First-principles data

crystal & space group & system & method & result \\
\hline
PdNi & #164 & - & PBEsol & volume 12.7 Å³/atom \\
HfGeSi4N8 & I-4 & -4.5% biaxial strain in the (001) plane, other dimensions held & GFN1-xTB (tight binding) & theoretical band gap 2.32 eV \\
CuCrTe$_{2}$ & #164 & - & AM05 & density of states within about 0.2 eV of the Fermi level 0.300 states/eV per atom; mean Fermi velocity 4.386 10⁵ m/s; spin polarisation near the Fermi level 66.97 %; largest spin moment on one atom 3.338 μB \\
BiIn2GaSe6 & R3 & +1.8% shear strain between [11-20] and [0001] & PBE & mean electron effective mass 0.24 m_e \\
IrCuAl2 & P4/mmm & at 4 GPa & PBEsol & volume 12.9 Å³/atom \\
ordered Ga$_{0.5}$Al$_{0.5}$As$_{0.5}$Sb$_{0.5}$ & #160 & +2% equibiaxial strain in (0001) & PBE & volume 27.5 Å³/atom \\
CoNi$_{2}$Fe$_{2}$ & #160 & - & EAM (force field) & elastic constant C44 47.66 GPa; Poisson's ratio (Hill average) 0.340; longitudinal speed of sound in a polycrystal 5.128 km/s; transverse speed of sound in a polycrystal 2.524 km/s; elastic Debye temperature 377.1 K \\
ordered Hg$_{0.125}$Cd$_{0.875}$S$_{0.75}$Te$_{0.25}$ & #156 & - & SevenNet-0 (machine-learned potential) & lowest optical phonon at the zone centre (negative if imaginary) 15.16 cm⁻¹ \\